First-principles data

hybrid DFT (HSE06) predicts that KBi$_5$S$_8$ [C2/m] has an E$_f$ of -0.5 eV per atom. DFT (r2SCAN) gives Sr$_3$RhSn$_3$ [Imm2] a bulk modulus of 41 GPa.